When rhombohedral AgTaO₃ (silver tantalate) [R3̄c] is calculated with DFT (PBEsol), the direction-averaged optical dielectric constant is 6.924, the mean long-wavelength refractive index is 2.631 and the linear birefringence (e-ray index minus o-ray index) is 0.003.
We ran DFT (PBEsol) on monoclinic YSc₂InN₄ [P2/m] (remark: doubtful) and found that its direction-averaged optical dielectric constant is 10.13.
When wurtzite AlP [P63mc] (+3% uniaxial strain along [11-20], other dimensions held) is calculated with DFT (r2SCAN), the direction-averaged optical dielectric constant is 7.408. As measured, unstrained AlP (F-43m) has an electronic permittivity of 7.54.
When tetragonal LaSc₂S₄Cl [P4/mmm] is calculated with DFT (PBEsol) (remark: doubtful), the direction-averaged optical dielectric constant is 6.074 and the mean long-wavelength refractive index is 2.465.